r2SCAN gives Ti2ZnN in P63/mmc a volume per atom of 13.0 Å^3/atom.

r2SCAN+U gives cubic N2H8NaCrF6 in Fm-3m a volume per atom of 8.5 Å^3/atom.

r2SCAN predicts that Li2Ta4O11 in R-3c has a volume per atom of 12.0 Å^3/atom.

r2SCAN+U gives monoclinic PdNiLa2O6 in P21/c a volume per atom of 12.3 Å^3/atom.